First-principles data

With GGA-PBEsol, we obtain for the band of the C-H stretch of CH3 bonded to C (one mode per cell) at the reacting site before the step (O)2Hf(NEtMe)2* + H2O → (O)2Hf(NEtMe)(OH)* + HNEtMe (earlier: Hf(NEtMe)4 binds at O-H and loses NEtMe as HNEtMe, then the grafted group loses NEtMe as HNEtMe to another O-H) on amorphous SiO2 with 4.1 OH per nm² (1.5 nm² cell) (remark: one small patch, and a learned potential made the glass) a ⟨d⟩ of the stretching bonds of 1.105 angstrom. Calculations on the band of the C-O stretch of CO bonded to Ru (mixed with the C-O stretch of CO bonded to W; one mode per cell) at the reacting site after the step W(CO)6 → W(CO)5* + CO* on pristine Ru(0001) (1.0 nm² cell) with r²SCAN+rVV10 (remark: the product may have lower forms) yield a ⟨d⟩ of the stretching bonds of 1.152 angstrom and a longitudinal Cartesian force constant between the bonded atoms of 97.1 eV/Å². Calculations on the band of the Hf-O stretch of O bonded to Hf and Mo (mixed with the antisymmetric Hf-N stretch of NH bonded to two Hf and Mo; the higher in wavenumber of 2 such; one mode per cell) at the reacting site after the step N-H* + MoO2Cl2 → N-MoO2Cl* + HCl on aminated monoclinic HfO2(001), with 3.8 bridging NH2 and 3.8 bridging OH per nm² (1.1 nm² cell) with GGA-PBEsol (remark: the product may have lower forms) yield a ⟨d⟩ of the stretching bonds of 2.196 angstrom.